Simulation summary

Compound & Space group & Functional & Calculated band gap E$_g$ [eV] \\
\hline
Gd3NSe3 & Pnma & r²SCAN & 1.45 \\